NaSr2O6At (space group Fm-3m) | HSE06 hybrid DFT | shear modulus (Hill average): 48.99 GPa | Young's modulus (Hill average): 123.2 GPa | elastic constant C11: 173.9 GPa | elastic constant C12: 40.19 GPa | elastic constant C44: 39.71 GPa | Poisson's ratio (Hill average): 0.258
Pd2AuGa2 (space group P4/mbm), (100) slab, t_film = 3.6 Å | HSE06 hybrid DFT | calculated band gap: 0.00 eV
Ta5Mo4 (space group P-3m1), manganese-on-molybdenum substitution (next to 8 Ta), sublattice concentration 1/16 | HSE06 hybrid DFT | density of states within about 0.4 eV of the Fermi level: 0.632 states/eV per atom
Zr3InC (space group C2/m) | r²SCAN+SOC | formation energy: -0.65 eV per atom